Computed values

When a Ga atom (bonded to 4 O; 3.14 Å from the defect) at interstitial H (charge +1; as a hydroxyl; nearest metals In at 2.5 Å, In at 2.7 Å, Ga at 2.7 Å, Ga at 2.9 Å and In at 3.1 Å) in amorphous InGaZnO4 (a-InGaZnO4) is calculated with LAK on r2SCAN geometries (remark: such values missed their lab check; a learned potential made the glass), the ⁷¹Ga QCC (C_Q) is 12.3 MHz.